First-principles data

Formula & Symmetry & Case & lab value & Method & Remark & Work function [eV] \\
\hline
CoPtNi2Al4 & P4mm & (110) surface, 4.1 Å film & - & DFT-r2SCAN & - & 4.8 \\
Ag$_{3}$Te$_{2}$(001) slab & P$\bar{4}$2$_{1}$m, no. 113 & 10.2 Å film & - & DFT-HSE06 & - & 5.4 \\
Al$_{2}$Ca$_{3}$Ge$_{4}$(110) slab & C2/m, no. 12 & 7.7 Å film & - & DFT-HSE06 & doubtful & 3.4 \\
GaBa$_{2}$Se(001) slab & Cmcm, no. 63 & 6.8 Å film & - & DFT-r2SCAN & - & 2.1 \\
MgAg2Zn & Fm-3m & (110) surface, 11.3 Å film & - & DFT-PBEsol & - & 4.3 \\
YLaAsSb(11$\bar{2}$0) slab & R3m, no. 160 & 10.8 Å film & - & r2SCAN+SOC & - & 3.7 \\
BiCu$_{3}$Ba$_{2}$O$_{6}$(101) slab & P4/mmm, no. 123 & 3.7 Å film & - & DFT-PBEsol & - & 4.0 \\
silicon carbide(010) slab & Amm2, no. 38 & 15.7 Å film & SiC (phase not stated): work function = 3.5 eV (effective Richardson value, thermionic emission) & r2SCAN+rVV10 & - & 4.4 \\
AgMo$_{6}$(100) slab & Fmmm, no. 69 & 7.8 Å film & - & optPBE-vdW & - & 4.3 \\
Bi$_{2}$Ag$_{2}$Sr(100) slab & P4/nmm, no. 129 & 7.1 Å film & - & DFT-PBEsol & - & 4.1 \\
Ni$_{3}$LaSi$_{2}$(10$\bar{1}$0) slab & P6$_{3}$/mmc, no. 194 & 3.4 Å film & - & DFT-PBEsol & - & 4.2 \\
RhZr$_{2}$Mg(110) slab & P4mm, no. 99 & 9.1 Å film & - & DFT-PBEsol & - & 3.9 \\
TiHf$_{3}$Te$_{8}$ & R$\bar{3}$m, no. 166 & free-standing 2D crystal, 3 layers & - & vdW-DF3-opt2 & - & 5.1 \\
Pt$_{3}$Hf$_{2}$Mg$_{2}$(10$\bar{1}$1) slab & R$\bar{3}$m, no. 166 & 11.7 Å film & - & DFT-PBEsol & - & 3.4 \\
IrLa(10$\bar{1}$0) slab & P6$_{3}$/mmc, no. 194 & 11.5 Å film & - & TM & - & 2.2 \\
Mo$_{2}$Nb$_{2}$CN$_{3}$(110) slab & P2/m, no. 10 & 7.6 Å film & - & HSEsol & - & 3.7 \\